* orthorhombic YF3 [Pnma], interstitial C: DFT-HSE06 (remark: this charge state isn't settled) distance from the C atom to its nearest neighbour, F (charge +4) 1.29 Å, distance from the C atom to its nearest neighbour, F (charge +2) 1.38 Å, distance from the C atom to its nearest neighbour, F (charge -1) 1.47 Å, distance from the C atom to its nearest neighbour, Y (charge -4) 2.20 Å